Calculated properties

Within r2SCAN, NiScB$_2$ (Cmcm) is found to have a shear modulus of 158 GPa and an elastic modulus of 377 GPa.

ScBiO$_4$ (P$\bar{1}$) was studied in r2SCAN+rVV10, where its shear modulus equals 73 GPa and its elastic modulus equals 188 GPa.

CoPtP (P4/nmm) was studied in r2SCAN, where its shear modulus equals 56 GPa and its elastic modulus equals 155 GPa.

CrZr15O6N18 (R3) was studied in r2SCAN, where its shear modulus equals 87 GPa and its elastic modulus equals 228 GPa.